rearranged form of amorphous SiO2 with F, one impact of a neutral 15 eV Ar atom, incident along the normal, aimed at a point 0.1 Å from the highest atom, which is F, on a line that passes 0.10 Å from F 0.8 Å above the top and 1.02 Å from Si 0.4 Å below the top, slab at 0 K, at the moment of the greatest force on the projectile by DFT (r2SCAN) (remark: not checked against measurements; one trajectory, not a mean; a learned potential made the glass) → potential energy with respect to the substrate at rest and the projectile at infinite separation 6.39 eV
initially bare monoclinic HfO2(-111), after adding 10.7 HCl per nm², one impact of a neutral 25 eV Ar atom, normal incidence, impact line 1.65 Å from a Cl atom 1.4 Å below the top and 0.67 Å from a H atom 4.0 Å below the top, slab at 0 K, at peak force on the projectile by PBEsol on r2SCAN geometries (remark: not checked against measurements; one trajectory, not a mean) → potential energy with respect to the substrate at rest and the projectile at infinite separation 9.01 eV